r2SCAN+rVV10 predicts that the reaction O-H* + Hf(OiPr)4 → O-Hf(OiPr)3* + iPrOH (Hf(OiPr)4 = tetraisopropoxohafnium) at a full inhibitor layer of aniline (bound by aniline + OH* → C6H6N* + H2O; 4.2 per nm²) on amorphous HfO2 surface with an OH density of 6.7 nm⁻² (1.19 nm² cell) (remark: a surface atom is drawn up, over an unknown barrier; an unconfirmed saddle; one patch of a glass that a learned potential made) has a Bader charge of the reacting H atom at the transition state of 0.64 e and a Bader charge of the reacting Hf atom at the transition state of 2.67 e.